Calculated properties

Q: What does r²SCAN+rVV10 give for a Ti atom (bonded to 4 Br, and to 4 Ru of the surface) of intact adsorbed TiBr4 on adsorbate-free Ru(0001) (surface coverage 0.99 nm⁻²) (remark: partly dissociated, with a bond stretched by over 18%)?
A: The Ti-Br bond length (min) is 2.53 Å, the largest bonded Ti–Br distance is 2.87 Å, the distance from Ti to the nearest surface Ru atom is 2.38 Å, the longest Ti–Ru(surf) bond length is 3.06 Å and the height h above the top non-H atom of the adsorbate-free slab is 2.0 Å.